First-principles data

When a (100) slab of SrRbSb in No. 129 (11.2 Å thick film) is calculated with DFT (LDA) (remark: doubtful: it includes the strain energy of another functional's geometry), the surface energy is 0.38 J/m².
We ran PET-OMat-S+D3(BJ) (machine-learned potential) on the (010) surface of LiFeAl2O6 in C2/m (8.4 Å film) (remark: not the ground state) and found that its surface energy is 1.64 J/m².